| Crystal | Space group | System | Functional | Remark | Result |
|---|---|---|---|---|---|
| Ta4Pd3Te16 | C2/m | r2SCAN-optimized geometry with lattice parameters b < c < a | r2SCAN + Boltzmann transport with a constant mean free path | this method missed its lab check; without dispersion, so weakly bound layers or chains may lie too far apart; the mean Hall coefficient's sign depends on the scattering that is assumed; may not be converged; so anisotropic that a polycrystal's value can lie far from the mean | ordinary RH at 295 K (low-field limit, directional average, negative if electron-like) 4.78 ×10⁻¹⁰ m³/C |
| Nb7B4C4 | Immm | crystal structure from r²SCAN, cell edges a, b, c in order of increasing length | r2SCAN + Boltzmann transport with a constant mean free path | this method missed its lab check; so anisotropic that a polycrystal's value can lie far from the mean | normal Hall coefficient at 295 K (low field along a, negative for n-type conduction) -6.86 ×10⁻¹⁰ m³/C; weak-field ordinary Hall coefficient at 295 K with the magnetic field along the b axis -7.22 ×10⁻¹⁰ m³/C; weak-field ordinary Hall constant at 295 K for a c-axis field (positive if hole-like) -2.69 ×10⁻¹⁰ m³/C; ordinary RH at 295 K (low-field limit, directional average, negative if electron-like) -5.59 ×10⁻¹⁰ m³/C |